the study of adsorption in HSE06 (starting from r2SCAN's structures) gives the (112) surface of La2Ni4AgGe3 [P-4m2] a hydrogen adsorption energy calculated with the HSE06 hybrid functional of -0.52 eV, an energy of adsorption of CO from the Heyd–Scuseria–Ernzerhof (HSE06) functional of -1.505 eV and a HSE06-calculated ΔE_H* − ΔE_CO* of 0.99 eV. r2SCAN gives a N<sub>3</sub>Sc<sub>2</sub>Ta(010) slab [Pnma] a vacuum work function of 2.1 eV.